DFT results

- Zr3SiSe [Cmcm], +0.8% biaxial strain in the (001) plane: MACE-MPA-0 (machine-learned potential) (remark: without LO-TO splitting) highest phonon wavenumber at q = 0 (without LO–TO splitting) 323 1/cm